DFT results

Mg2GaSbN4 in Pmc21; PBEsol; polycrystalline shear modulus in the Voigt-Reuss-Hill approximation 64.11 GPa; isotropic Young's modulus in the Voigt–Reuss–Hill (VRH) scheme 165.8 GPa; Poisson's ratio (Voigt–Reuss–Hill average) 0.293; longitudinal sound velocity vl (polycrystalline) 6.796 km/s; polycrystalline transverse sound velocity 3.678 km/s; ΘD (elastic) 520.1 K
Co₂FeIn in Immm, No. 71; MACE-MPA-0 (machine-learned potential); polycrystalline shear modulus in the Voigt-Reuss-Hill approximation 66.82 GPa; isotropic Young's modulus in the Voigt–Reuss–Hill (VRH) scheme 177.3 GPa; elastic stiffness constant C11 212.2 GPa; elastic stiffness constant C12 149.2 GPa; elastic stiffness constant C44 110.0 GPa; Poisson's ratio (Voigt–Reuss–Hill average) 0.326
ThSe2Cl2 in C2/m; PET-MAD-S 1.6+D3(BJ) (machine-learned potential); polycrystalline shear modulus in the Voigt-Reuss-Hill approximation 9.65 GPa; isotropic Young's modulus in the Voigt–Reuss–Hill (VRH) scheme 24.62 GPa; Poisson's ratio (Voigt–Reuss–Hill average) 0.276
Co₃CuNi₄ in P2/m, No. 10; SevenNet-l3i5 (machine-learned potential); polycrystalline shear modulus in the Voigt-Reuss-Hill approximation 88.91 GPa; isotropic Young's modulus in the Voigt–Reuss–Hill (VRH) scheme 233.7 GPa; highest Γ-point phonon frequency of the simulation cell 290.6 cm⁻¹; enthalpy of mixing ΔH_mix from the P2/m end members Co₃Ni₅ and Co₃Cu₅ 3.109 meV/atom; Poisson's ratio (Voigt–Reuss–Hill average) 0.314; longitudinal sound velocity vl (polycrystalline) 6.025 km/s